We ran HSE06 hybrid DFT on a Sn_Zr center (8-fold site) in Zr₃GeO₈ (I4̄2m, no. 121) (1 in 12) and found that its substitution energy E_sub is 6.7 eV.
When Zn substituting for In in Mg7In (C2/m) (1 in 4) is calculated with PET-OMat-S (machine-learned potential), the substitution energy E_sub is 0.3 eV.
When a P_Ge center (next to 2 Ge and 2 Si) in Sn₂SiGe₃ (Pmm2, no. 25) (1 in 12) is calculated with HSE06 hybrid DFT (remark: doubtful: it includes the strain energy of another functional's geometry), the substitution energy E_sub is 0.6 eV.
When a Ni_Ru center in Sc₃RuAl₂ (P4/mmm, no. 123) (1 in 4) is calculated with optB86b-vdW (remark: doubtful: it includes the strain energy of another functional's geometry), the substitution energy E_sub is 0.4 eV.
When a P_Si center (site 6 of 6) in ordered Sn₀.₁Ge₀.₃Si₀.₆ (R3m, no. 160) (1 in 42) is calculated with BEEF-vdW (remark: doubtful: it includes the strain energy of another functional's geometry), the substitution energy E_sub is 0.6 eV.
We ran r2SCAN+SOC on S substituting for Te (site 2 of 3) in a sheet of Ta2Te3 (1 in 18) (remark: doubtful: it includes the strain energy of another functional's geometry) and found that its substitution energy E_sub is -1.1 eV.
When a Pb_Pd center (site 3 of 4) in Pd₂BiO₄ (P1̄, no. 2) (1 in 8) is calculated with r2SCAN meta-GGA, the substitution energy E_sub is -0.3 eV.
When a Te_Se center (site 1 of 3) in a sheet of ordered HfS₀.₅Se₁.₅ (1 in 18) is calculated with HSE06 hybrid DFT, the substitution energy E_sub is 0.8 eV.
We ran MACE-MPA-0 (machine-learned potential) on Cd substituting for Zn in Pd2NiZn (P4/mmm) (1 in 8) and found that its substitution energy E_sub is 0.7 eV.
We ran r2SCAN meta-GGA on Zn substituting for Ga in Au9Ga2Bi (P6/mmm) (1 in 6) and found that its substitution energy E_sub is -0.1 eV.
When a Ga_In center in Sc₃Ru₂In₃ (P6̄2m, no. 189) (1 in 9) is calculated with HSE06 hybrid DFT, the substitution energy E_sub is -0.1 eV.
We ran DFT (PBEsol) on a Ge_Ga center (9-fold site) in Sr₂Ga₂Al (C2/m, no. 12) (1 in 12) and found that its substitution energy E_sub is -0.6 eV.
When an In_Ti center in AgMnTiS₄ (Imma, no. 74) (1 in 4) is calculated with DFT (PBEsol), the substitution energy E_sub is 2.6 eV.
When Ru substituting for Rh in TaMn4Rh (F-43m) (1 in 4) is calculated with r2SCAN meta-GGA, the substitution energy E_sub is 0.1 eV.
We ran mBEEF on a Pt_Au center in Nb₂Ru₂Au (P4/mbm, no. 127) (1 in 6) (remark: doubtful: it includes the strain energy of another functional's geometry) and found that its substitution energy E_sub is -0.5 eV.
When an In_V center in MgVO₃ (Cmcm, no. 63) (1 in 6) is calculated with r2SCAN meta-GGA, the substitution energy E_sub is 4.5 eV.
When an Ag_Al center in Cr3Si-type triniobium aluminide (1 in 8) is calculated with HSE06 hybrid DFT, the substitution energy E_sub is 1.6 eV.
When Pb substituting for In (site 1 of 2) in Sr9In3O2 (P-3) (1 in 9) is calculated with DFT (PBEsol), the substitution energy E_sub is -0.8 eV.
When a Pd_Rh center in Sr₂Rh₂Ga₃ (C2/m, no. 12) (1 in 8) is calculated with PET-OMat-S (machine-learned potential), the substitution energy E_sub is -0.2 eV.
We ran HSE06 hybrid DFT on a Cu_Zr center in zirconium triselenide (P2₁/m, no. 11) (1 in 8) (remark: doubtful: it includes the strain energy of another functional's geometry) and found that its substitution energy E_sub is 6.3 eV.
When a Nb_Ti center (6-fold site) in Ti₂Ni (Fd3̄m, no. 227) (1 in 16) is calculated with DFT (PBEsol), the substitution energy E_sub is 0.5 eV.
When a Mn_Ti center in titania-II (Pbcn, no. 60) (1 in 8) is calculated with r2SCAN meta-GGA, the substitution energy E_sub is 4.2 eV.
When a Rh_W center in wolframite-type magnesium tungsten oxide (P2/c, no. 13) (1 in 8) is calculated with vdW-DF-cx (remark: doubtful: it includes the strain energy of another functional's geometry), the substitution energy E_sub is 8.0 eV.
We ran r2SCAN+SOC on a Zn_Mg center in Mg₂Pt₉Ag (P4/mmm, no. 123) (1 in 4) and found that its substitution energy E_sub is 1.0 eV.